substitutional Si at the Hf site in an amorphous HfO₂ stack between TiN(001) electrodes with 5.2 extra O/nm², 3.1 Å from the electrode's outer plane at interface 1, in the amorphous HfO2, at a site bonded to 1 N + 7 O, 8.6×10¹³ per cm² by HSE06 (remark: one site in one model; the defect moves or rebonds away from this site; only its sign was checked against measurements) -> electron barrier shift (positive for an increase in effective work function) -0.18 eV